orthorhombic As4 Co2 La2 Ni1 Pt1 in C222, orthorhombic
functional: TM
remark: doubtful: it includes the strain energy of another functional's geometry
E$_{mix}$ (ref. LaCoNiAs$_{2}$ and LaCoPtAs$_{2}$, both I$\bar{4}$m2): -6.915 meV/atom